First-principles data

According to DFT (PBE), Mn2SbPb (P-6m2) has a magnetic moment of 1.63 μB per atom.
At the DFT-LDA level, ordered CrP0.5As0.5 (No. 187) shows a magnetic moment of 1.13 μB per atom.
According to DFT (PBE), MnFe2CoB2 (Cm) (+0.8% biaxial strain in the (001) plane) has a magnetic moment of 0.91 μB per atom.
According to r2SCAN meta-GGA, MnFeCo2Ni4 (P-4m2) (on the lattice of MnFeNi4Pt2) has a magnetic moment of 1.71 μB per atom.